Calculated properties

Formula, Symmetry, System, Method, Remark, Result
Co9ZnGa2, "P4/mmm, tetragonal", -4.5% isotropic strain within the (001) plane, TM, "doubtful: the cells may be in different spin or electronic states, so their differences needn't come from the stated change", density of states within about 0.4 eV of the Fermi level 1.228 states/eV per atom; spin polarisation near the Fermi level -77.12 %
TaCoNiGa, "P42/mmc, tetragonal", -, DFT (r2SCAN), -, density of states within about 0.4 eV of the Fermi level 0.496 states/eV per atom; spin polarisation near the Fermi level -26.38 %; largest spin moment on one atom 1.208 μB
NpAlGa, "P6/mmm, hexagonal", +2.4% isotropic strain within the (0001) plane, HISS, "doubtful: the cells may be in different spin or electronic states, so their differences needn't come from the stated change", density of states within about 0.4 eV of the Fermi level 0.438 states/eV per atom; spin polarisation near the Fermi level 12.31 %; largest spin moment on one atom 3.913 μB
Ni7Zn3, "C2/m, monoclinic", antiferromagnetic order between adjacent (010) planes, hybrid DFT (HSE06), doubtful: a label or description may not fit the structure that was computed, density of states within about 0.4 eV of the Fermi level 0.299 states/eV per atom; largest spin moment on one atom 0.986 μB
Ti2P, Pnma, on the lattice of V2P, DFT (r2SCAN), -, density of states within about 0.4 eV of the Fermi level 0.647 states/eV per atom
Sc3TeS2, "P-3m1, trigonal", -, HSE06+D3(BJ), -, density of states within about 0.4 eV of the Fermi level 0.418 states/eV per atom
Sc5SiSe4S, "C2/m, monoclinic", -1% isotropic strain within the (001) plane, v2-sregTM, -, density of states within about 0.4 eV of the Fermi level 0.241 states/eV per atom
Nb6Ni7, R-3m, -, r²SCAN+rVV10, -, density of states within about 0.4 eV of the Fermi level 1.054 states/eV per atom